Simulation summary

Task: estimate the PET-OMat-S (machine-learned potential) result for AlPt₅ (space group P4/mmm).
Answer: polycrystalline shear modulus in the Voigt-Reuss-Hill approximation 65.36 GPa, Young's modulus (Voigt–Reuss–Hill average) 178.5 GPa, elastic modulus C11 333.1 GPa, elastic modulus C12 135.5 GPa, elastic modulus C13 193.6 GPa and elastic modulus C33 274.4 GPa

Task: estimate the PET-MAD-S 1.6 (machine-learned potential) result for PdBaP (space group P6̄m2).
Answer: polycrystalline shear modulus in the Voigt-Reuss-Hill approximation 30.09 GPa, Young's modulus (Voigt–Reuss–Hill average) 79.04 GPa, elastic modulus C11 121.5 GPa, elastic modulus C12 73.01 GPa, elastic modulus C13 35.61 GPa and elastic modulus C33 111.6 GPa

Task: estimate the PET-OMAD-S (machine-learned potential) result for germylpotassium (space group P2₁/m).
Answer: polycrystalline shear modulus in the Voigt-Reuss-Hill approximation 7.81 GPa, Young's modulus (Voigt–Reuss–Hill average) 19.40 GPa, Hill-averaged Poisson ratio 0.241, v_L (polycrystal) 3.119 km s⁻¹, polycrystalline shear wave velocity 1.821 km s⁻¹ and elastic-constant Debye temperature T_D 237.8 K

Task: estimate the PET-OMAD-S (machine-learned potential) result for BiIn3S6 (space group P21/m).
Answer: polycrystalline shear modulus in the Voigt-Reuss-Hill approximation 18.83 GPa, Young's modulus (Voigt–Reuss–Hill average) 46.94 GPa, Hill-averaged Poisson ratio 0.246, v_L (polycrystal) 3.218 km s⁻¹, polycrystalline shear wave velocity 1.867 km s⁻¹ and elastic-constant Debye temperature T_D 217.2 K

Q: What does PET-MAD-S 1.6 (machine-learned potential) give for ordered Hf₂Sb₀.₅As₀.₅ (space group Cmcm)?
A: The polycrystalline shear modulus in the Voigt-Reuss-Hill approximation is 41.71 GPa, the Young's modulus (Voigt–Reuss–Hill average) is 112.4 GPa, the highest Γ-point phonon frequency of the simulation cell is 219.1 cm^-1, the mixing energy relative to Hf₂As and Hf₂Sb in the I4/mmm structure is 30.61 meV/atom, the Hill-averaged Poisson ratio is 0.347 and the v_L (polycrystal) is 3.798 km s⁻¹.

Task: estimate the SevenNet-l3i5 (machine-learned potential) result for LuMgNO (space group P4/mmm).
Answer: polycrystalline shear modulus in the Voigt-Reuss-Hill approximation 109.1 GPa, Young's modulus (Voigt–Reuss–Hill average) 267.4 GPa, elastic modulus C11 296.2 GPa, elastic modulus C12 85.48 GPa, elastic modulus C13 87.41 GPa and elastic modulus C33 349.1 GPa

Q: What does PBEsol give for CuBaAs (space group I4₁md)?
A: The polycrystalline shear modulus in the Voigt-Reuss-Hill approximation is 35.24 GPa, the Young's modulus (Voigt–Reuss–Hill average) is 88.02 GPa, the elastic modulus C11 is 103.2 GPa, the elastic modulus C12 is 31.54 GPa, the elastic modulus C13 is 34.04 GPa and the elastic modulus C33 is 122.4 GPa.

Q: What does PET-MAD-S 1.6+D3(BJ) (machine-learned potential) give for InK₂CsF₄ (space group Cm)?
A: The polycrystalline shear modulus in the Voigt-Reuss-Hill approximation is 8.12 GPa, the Young's modulus (Voigt–Reuss–Hill average) is 21.60 GPa, the highest Γ-point phonon frequency of the simulation cell is 298.4 cm^-1, the mixing energy relative to Cs₃InF₄ and K₃InF₄ in the R3m structure is 36.31 meV/atom, the Hill-averaged Poisson ratio is 0.330 and the v_L (polycrystal) is 2.908 km s⁻¹.

Task: estimate the PET-OMAD-S (machine-learned potential) result for MgZnAl (space group P-62m).
Answer: polycrystalline shear modulus in the Voigt-Reuss-Hill approximation 26.59 GPa, Young's modulus (Voigt–Reuss–Hill average) 69.71 GPa, elastic modulus C11 95.43 GPa, elastic modulus C12 45.17 GPa, elastic modulus C13 45.73 GPa and elastic modulus C33 88.70 GPa

Task: estimate the SevenNet-l3i5 (machine-learned potential) result for Mn6Al2GaB6 (space group C2/m).
Answer: polycrystalline shear modulus in the Voigt-Reuss-Hill approximation 95.63 GPa, Young's modulus (Voigt–Reuss–Hill average) 252.7 GPa, highest Γ-point phonon frequency of the simulation cell 820.7 cm^-1, mixing energy relative to Mn₂AlB₂ and Mn₂GaB₂ in the Cmmm structure 0.983 meV/atom, Hill-averaged Poisson ratio 0.321 and v_L (polycrystal) 7.614 km s⁻¹

Task: estimate the PBEsol result for CuSr₂Sb (space group I4/mmm).
Answer: polycrystalline shear modulus in the Voigt-Reuss-Hill approximation 23.62 GPa, Young's modulus (Voigt–Reuss–Hill average) 58.74 GPa, elastic modulus C11 69.05 GPa, elastic modulus C12 26.66 GPa, elastic modulus C13 19.29 GPa and elastic modulus C33 75.14 GPa

Q: What does r2SCAN give for CuCs₄Br₃ (space group Cmmm)?
A: The polycrystalline shear modulus in the Voigt-Reuss-Hill approximation is 4.82 GPa, the Young's modulus (Voigt–Reuss–Hill average) is 12.50 GPa, the Hill-averaged Poisson ratio is 0.297, the v_L (polycrystal) is 2.181 km s⁻¹, the polycrystalline shear wave velocity is 1.171 km s⁻¹ and the elastic-constant Debye temperature T_D is 106.2 K.

Task: estimate the PET-OMat-S (machine-learned potential) result for Co₂ZrY₂ (space group Immm).
Answer: polycrystalline shear modulus in the Voigt-Reuss-Hill approximation 32.15 GPa, Young's modulus (Voigt–Reuss–Hill average) 85.78 GPa, Hill-averaged Poisson ratio 0.334, v_L (polycrystal) 4.539 km s⁻¹, polycrystalline shear wave velocity 2.266 km s⁻¹ and elastic-constant Debye temperature T_D 276.5 K

Task: estimate the PET-OMAD-S+D3(BJ) (machine-learned potential) result for Te₄AsP₃S₂ (space group Cm) (remark: doubtful: it relaxed to a cell whose proportions differ from the given one's by over 8%).
Answer: polycrystalline shear modulus in the Voigt-Reuss-Hill approximation 26.33 GPa, Young's modulus (Voigt–Reuss–Hill average) 66.65 GPa, highest Γ-point phonon frequency of the simulation cell 308.1 cm^-1, mixing energy relative to Te₂As₂S and Te₂P₂S in the R3̄m structure 6.602 meV/atom and Hill-averaged Poisson ratio 0.266

Q: What does PET-OMat-S (machine-learned potential) give for InZnBa (space group C2/m) (remark: doubtful: it relaxed to a cell whose proportions differ from the given one's by over 8%)?
A: The polycrystalline shear modulus in the Voigt-Reuss-Hill approximation is 13.21 GPa, the Young's modulus (Voigt–Reuss–Hill average) is 33.90 GPa, the Hill-averaged Poisson ratio is 0.283, the v_L (polycrystal) is 2.760 km s⁻¹, the polycrystalline shear wave velocity is 1.519 km s⁻¹ and the elastic-constant Debye temperature T_D is 161.0 K.

Q: What does HSE06 give for Cs2MgBr3Cl (space group Immm)?
A: The polycrystalline shear modulus in the Voigt-Reuss-Hill approximation is 7.61 GPa, the Young's modulus (Voigt–Reuss–Hill average) is 19.72 GPa, the mixing energy relative to Cs₂MgCl₄ and Cs₂MgBr₄ in the I4/mmm structure is -3.543 meV/atom, the Hill-averaged Poisson ratio is 0.296, the v_L (polycrystal) is 2.651 km s⁻¹ and the polycrystalline shear wave velocity is 1.427 km s⁻¹.

Task: estimate the MACE-MPA-0 (machine-learned potential) result for Ni₅MgTe₆ (space group P3̄1m).
Answer: polycrystalline shear modulus in the Voigt-Reuss-Hill approximation 26.15 GPa, Young's modulus (Voigt–Reuss–Hill average) 70.81 GPa, Hill-averaged Poisson ratio 0.354, v_L (polycrystal) 3.917 km s⁻¹, polycrystalline shear wave velocity 1.863 km s⁻¹ and elastic-constant Debye temperature T_D 230.3 K

Task: estimate the MACE-MPA-0 (machine-learned potential) result for reidite (ZrSiO4) (space group I41/a).
Answer: polycrystalline shear modulus in the Voigt-Reuss-Hill approximation 93.27 GPa, Young's modulus (Voigt–Reuss–Hill average) 244.7 GPa, elastic modulus C11 375.3 GPa, elastic modulus C12 154.8 GPa, elastic modulus C13 150.1 GPa and elastic modulus C33 302.4 GPa
In experiments on ZrSiO4 (zircon, I41/amd), the shear modulus is 109 GPa (single crystal, 298 K, isotropic average, nonmetamict) and the Young's modulus is 207 GPa (ceramic, sintered, 5-15% porosity).

Q: What does Stillinger-Weber (force field) give for Zn₂Cd₃S₂Se₃ (space group R3m)?
A: The polycrystalline shear modulus in the Voigt-Reuss-Hill approximation is 33.68 GPa, the Young's modulus (Voigt–Reuss–Hill average) is 86.40 GPa, the elastic modulus C11 is 118.5 GPa, the elastic modulus C12 is 44.06 GPa, the elastic modulus C13 is 39.37 GPa and the elastic modulus C33 is 113.8 GPa.

Q: What does PET-OMat-S (machine-learned potential) give for Hf5NbC3 (space group P31m)?
A: The polycrystalline shear modulus in the Voigt-Reuss-Hill approximation is 52.46 GPa, the Young's modulus (Voigt–Reuss–Hill average) is 140.5 GPa, the highest Γ-point phonon frequency of the simulation cell is 607.6 cm^-1, the mixing energy relative to Nb₂C and Hf₂C in the P3̄m1 structure is 8.727 meV/atom and the Hill-averaged Poisson ratio is 0.339.

Q: What does MACE-MPA-0 (machine-learned potential) give for Cu₂SrBa₃As₂O₂ (space group Pm)?
A: The polycrystalline shear modulus in the Voigt-Reuss-Hill approximation is 27.65 GPa, the Young's modulus (Voigt–Reuss–Hill average) is 69.99 GPa, the highest Γ-point phonon frequency of the simulation cell is 374.6 cm^-1, the mixing energy relative to Ba₂CuAsO and Sr₂CuAsO in the P21/m structure is 16.98 meV/atom, the Hill-averaged Poisson ratio is 0.266 and the v_L (polycrystal) is 3.930 km s⁻¹.

Q: What does PBEsol give for Sn₂CaTe₃ (space group Immm)?
A: The polycrystalline shear modulus in the Voigt-Reuss-Hill approximation is 25.51 GPa, the Young's modulus (Voigt–Reuss–Hill average) is 64.30 GPa, the Hill-averaged Poisson ratio is 0.260, the v_L (polycrystal) is 3.680 km s⁻¹ and the polycrystalline shear wave velocity is 2.095 km s⁻¹.

Task: estimate the PET-OMAD-S (machine-learned potential) result for K3Na2I5 (space group Immm).
Answer: polycrystalline shear modulus in the Voigt-Reuss-Hill approximation 6.16 GPa, Young's modulus (Voigt–Reuss–Hill average) 15.96 GPa, Hill-averaged Poisson ratio 0.296, v_L (polycrystal) 2.499 km s⁻¹, polycrystalline shear wave velocity 1.344 km s⁻¹ and elastic-constant Debye temperature T_D 131.9 K

Q: What does PET-MAD-S 1.6 (machine-learned potential) give for Ag₂Au₅ (space group C2/c)?
A: The polycrystalline shear modulus in the Voigt-Reuss-Hill approximation is 26.39 GPa, the Young's modulus (Voigt–Reuss–Hill average) is 73.42 GPa, the Hill-averaged Poisson ratio is 0.391, the v_L (polycrystal) is 3.032 km s⁻¹, the polycrystalline shear wave velocity is 1.283 km s⁻¹ and the elastic-constant Debye temperature T_D is 165.5 K.

Q: What does PET-OMat-S (machine-learned potential) give for BaCa3Mg4P4H4 (space group I4mm)?
A: The polycrystalline shear modulus in the Voigt-Reuss-Hill approximation is 26.69 GPa, the Young's modulus (Voigt–Reuss–Hill average) is 66.35 GPa, the highest Γ-point phonon frequency of the simulation cell is 990.6 cm^-1, the mixing energy relative to BaMgPH and CaMgPH in the P4/nmm structure is 12.80 meV/atom, the Hill-averaged Poisson ratio is 0.243 and the v_L (polycrystal) is 5.437 km s⁻¹.

Q: What does SevenNet-l3i5 (machine-learned potential) give for NbWMo2C2 (space group P21)?
A: The polycrystalline shear modulus in the Voigt-Reuss-Hill approximation is 80.09 GPa, the Young's modulus (Voigt–Reuss–Hill average) is 216.7 GPa, the Hill-averaged Poisson ratio is 0.353, the v_L (polycrystal) is 5.804 km s⁻¹, the polycrystalline shear wave velocity is 2.766 km s⁻¹ and the elastic-constant Debye temperature T_D is 393.7 K.

Q: What does PBEsol give for calcium disulphide (space group Immm)?
A: The polycrystalline shear modulus in the Voigt-Reuss-Hill approximation is 12.94 GPa, the Young's modulus (Voigt–Reuss–Hill average) is 35.68 GPa, the Hill-averaged Poisson ratio is 0.379, the v_L (polycrystal) is 5.088 km s⁻¹, the polycrystalline shear wave velocity is 2.248 km s⁻¹ and the elastic-constant Debye temperature T_D is 267.5 K.

Q: What does PET-OMat-S (machine-learned potential) give for MnFeCoPd (space group P4mm) (remark: doubtful: it relaxed to a cell whose proportions differ from the given one's by over 8%)?
A: The polycrystalline shear modulus in the Voigt-Reuss-Hill approximation is 51.82 GPa, the Young's modulus (Voigt–Reuss–Hill average) is 137.1 GPa, the elastic modulus C11 is 174.8 GPa, the elastic modulus C12 is 87.30 GPa, the elastic modulus C13 is 122.5 GPa and the elastic modulus C33 is 152.5 GPa.

Q: What does PET-OMat-S (machine-learned potential) give for AgLi₅Y₄La₂ (space group I4/mmm)?
A: The polycrystalline shear modulus in the Voigt-Reuss-Hill approximation is 13.86 GPa, the Young's modulus (Voigt–Reuss–Hill average) is 36.39 GPa, the highest Γ-point phonon frequency of the simulation cell is 320.1 cm^-1, the mixing energy relative to LaY₂Ag₃ and LaY₂Li₃ in the P4/mmm structure is -9.726 meV/atom, the Hill-averaged Poisson ratio is 0.313 and the v_L (polycrystal) is 3.547 km s⁻¹.

Task: estimate the PBEsol result for AlGa₂InO₆ (space group C2/c).
Answer: polycrystalline shear modulus in the Voigt-Reuss-Hill approximation 72.95 GPa, Young's modulus (Voigt–Reuss–Hill average) 191.8 GPa, Hill-averaged Poisson ratio 0.314, v_L (polycrystal) 6.892 km s⁻¹ and polycrystalline shear wave velocity 3.587 km s⁻¹

Q: What does PET-MAD-S 1.6 (machine-learned potential) give for HfTiGe2Se8 (space group I-4)?
A: The polycrystalline shear modulus in the Voigt-Reuss-Hill approximation is 27.01 GPa, the Young's modulus (Voigt–Reuss–Hill average) is 73.05 GPa, the highest Γ-point phonon frequency of the simulation cell is 254.6 cm^-1, the mixing energy relative to HfGeSe₄ and TiGeSe₄ in the I41/a structure is 3.228 meV/atom, the Hill-averaged Poisson ratio is 0.352 and the v_L (polycrystal) is 4.352 km s⁻¹.

Q: What does PET-OMat-S (machine-learned potential) give for Ga₃RhY₃Si₂ (space group P6̄2m)?
A: The polycrystalline shear modulus in the Voigt-Reuss-Hill approximation is 59.05 GPa, the Young's modulus (Voigt–Reuss–Hill average) is 145.6 GPa, the elastic modulus C11 is 146.9 GPa, the elastic modulus C12 is 44.94 GPa, the elastic modulus C13 is 66.50 GPa and the elastic modulus C33 is 176.8 GPa.